DFT results

Task: estimate the DFT-PBEsol result for Fe in Im-3m, no. 229 (under (110)[001] shear, all other stress components relaxed) (remark: past the first instability in PBEsol).
Answer: shortest Fe-Fe distance (among the unstrained crystal's neighbours, at the highest stress) 2.3 Å and longest Fe-Fe distance (among the unstrained crystal's neighbours, at the highest stress) 3.00 Å